Simulation summary

1. Hf3AlN (space group Cmcm), at 300 K: r²SCAN cubic force at classical thermal amplitudes (% of harmonic) 13, Γ_4ph as a percentage of Γ_total for heat-carrying phonons 10, percent of lattice heat conduction due to interband phonon tunneling 0.00